First-principles data

formula, space group, functional, volumetric mass density [g cm⁻³], average nearest-neighbor distance ⟨dNN⟩ [Å], a [Å], length of lattice vector b [Å], cell length c [Å], conventional unit-cell parameter β [degrees]
Ni₂SrK₂S₄, #12, GGA-PBEsol, 3.201, 2.498, 15.47, 3.860, 8.011, 116.8